{"compound": "amorphous SiO2 with 4.1 OH per nm²", "system": "ZrCl4 adsorbed on a full inhibitor layer of (dimethylamino)trimethylsilane (bound by SiMe3(NMe2) + H* → SiC3H9* + C2H7N; 2.8 per nm²), 1.45 nm² cell, gas at 10 Pa", "method": "transition-state theory on optB88-vdW//r2SCAN+rVV10", "remark": "not checked against measurements; one patch of a glass that a learned potential made; the slab has a lower form; with estimated vibrations", "log10 of the equilibrium fractional coverage by the intact molecule, ignoring reactions (250 °C)": -6.6}
{"compound": "W (110), bare", "system": "tetrakis(dimethylamido)hafnium adsorbed on a full inhibitor layer of chlorotrimethylsilane (bound by SiMe3Cl → SiC3H9* + Cl*; 2.0 per nm²), supercell area 1.48 nm², p_gas = 10 Pa", "method": "transition-state theory on r2SCAN+rVV10", "remark": "not checked against measurements; the inhibitors move aside, over an unknown barrier; with estimated vibrations", "log10 of the equilibrium fractional coverage by the intact molecule, ignoring reactions (250 °C)": -7.0}
{"compound": "amorphous Si3N4 with 4.3 NH2 and 4.3 NH per nm²", "system": "butanethiol adsorbed, 1.16 nm² cell, gas at 10 Pa", "method": "transition-state theory on ωB97M-V//r2SCAN+rVV10", "remark": "not checked against measurements; one patch of a glass that a learned potential made; the slab has a lower form", "log10 of the equilibrium fractional coverage by the intact molecule, ignoring reactions (250 °C)": -6.5}
{"compound": "a-Al₂O₃ with a surface OH coverage of 7.2 per nm²", "system": "MoCl5 adsorbed on a full inhibitor layer of 1-octanethiol (bound by OctSH + OH* → C8H17S* + H2O; 4.5 per nm²), less one molecule per cell,, supercell area 1.11 nm², p_gas = 10 Pa", "method": "transition-state theory on HSE06-D3(BJ)//r2SCAN+rVV10", "remark": "not checked against measurements; one patch of a glass that a learned potential made; the slab has a lower form; with estimated vibrations", "log10 of the equilibrium fractional coverage by the intact molecule, ignoring reactions (400 °C)": -3.9}
{"compound": "Ru (0001), bare", "system": "bis(cyclopentadienyl)ruthenium adsorbed on a full inhibitor layer of pyridine (bound by pyridine → pyridine*; 2.5 per nm²), supercell area 1.57 nm², p_gas = 10 Pa", "method": "transition-state theory on optB88-vdW//r2SCAN+rVV10", "remark": "not checked against measurements; with estimated vibrations", "log10 of the equilibrium fractional coverage by the intact molecule, ignoring reactions (250 °C)": -4.9}
{"compound": "pristine TiN(100)", "system": "tricarbonyl(1,3-cyclohexadiene)ruthenium adsorbed on a full inhibitor layer of acetic acid (bound by AcOH → C2H3O2* + ½ H2; 5.6 per nm²), less one molecule per cell,, supercell area 1.78 nm², p_gas = 10 Pa", "method": "transition-state theory on r2SCAN+rVV10", "remark": "not checked against measurements; with estimated vibrations", "log10 of the equilibrium fractional coverage by the intact molecule, ignoring reactions (250 °C)": -3.4}
{"compound": "Mo (110), bare", "system": "MoCl5 adsorbed on a full inhibitor layer of imidazole (bound by imidazole → C3H3N2* + ½ H2; 5.9 per nm²), less one molecule per cell,, supercell area 1.54 nm², p_gas = 10 Pa", "method": "transition-state theory on optB88-vdW//r2SCAN+rVV10", "remark": "not checked against measurements; each molecule is taken to wait as the bound ion; the adsorbed precursor is ionized, so this holds only at about one per cell; with estimated vibrations", "log10 of the equilibrium fractional coverage by the intact molecule, ignoring reactions (400 °C)": 0.0}